Calculated properties

bare Si(100), with buckled dimers (p(2×2)) versus methylated amorphous SiO2 (a model of SiOCH), with 2.8 Si-CH3 and 1.4 OH per nm², initial uptake of BCl3 with no inhibitor, p$_{precursor}$ = 10 Pa; transition-state theory on optB88-vdW//r²SCAN+rVV10 (no better than guessing on published processes) (remark: r2SCAN+rVV10 missed its lab check on sticking probabilities; first steps on ideal surfaces, not a film's selectivity; one patch of a glass that a learned potential made; the limits are for a further step that takes 1 s or no time; the slab may have a lower form; this approach missed its lab check on selectivity; uptake on bare Si may be too high); lower-limit uptake-rate ratio of bare silicon to SiOCH at 500 °C (log10 scale): 2.5; lower-limit uptake-rate ratio of bare silicon to SiOCH at 600 °C (log10 scale): 0.8; upper limit on the base-10 logarithm of the ratio of precursor uptake rates on bare silicon versus SiOCH at 500 °C: 4.2; upper limit on the base-10 logarithm of the ratio of precursor uptake rates on bare silicon versus SiOCH at 600 °C: 4.1